We ran HSE06 on a neutral Nb-on-Mo antisite defect (NbMo) in TaNb$_{6}$MoC$_{4}$ (#156) (48-atom supercell, referenced to the pure elements) (remark: doubtful: it includes the strain energy of another functional's geometry) and found that its formation energy is -0.77 eV.
When a (110)-oriented film of Sc$_{2}$PdCu$_{2}$ (with a thickness of about 12 Å, orientation given in the ordered crystal's own axes) is calculated with HSE06, the density of states within about 0.2 eV of the Fermi level is 0.462 states/eV per atom.
When the (100) surface plane of ZrAg$_{2}$ (#139) (thickness t = 3.5 Å) is calculated with r2SCAN, the mean distance to the nearest neighbour is 2.811 Å, the distance between the film's outermost nuclei is 1.615 Å and the shortest distance between two atoms is 2.810 Å.
We ran r2SCAN on a Mo atom occupying a Pb lattice site (MoPb) in rock-salt lead monoselenide (#225) (1 of 16 replaced) (remark: doubtful) and found that its substitution energy is 2.29 eV.
When a neutral As vacancy (VAs) (site 4 of 6) in NbMo$_{3}$As$_{6}$ (#8) (supercell size: 30 atoms) is calculated with PBEsol, the density of states within about 0.4 eV of the Fermi level is 0.468 states/eV per atom.
When Fe$_{5}$Ag$_{2}$Pt$_{2}$Ni (#25) is calculated with r2SCAN, the density of states within about 0.4 eV of the Fermi level is 0.564 states/eV per atom, the spin polarisation near the Fermi level is -53.64 % and the largest spin moment on one atom is 3.130 μB.
We ran PBEsol on the (110) surface of CaAuInGa (Cmc21) (8.3 Å film) and found that its calculated band gap is 0.00 eV.
We ran PET-OMAD-S (machine-learned potential) on Mg substituting for Nb in 2H-NbSe2 (P63/mmc) (1 in 8) (remark: doubtful: it includes the strain energy of another functional's geometry) and found that its substitution energy is 1.83 eV.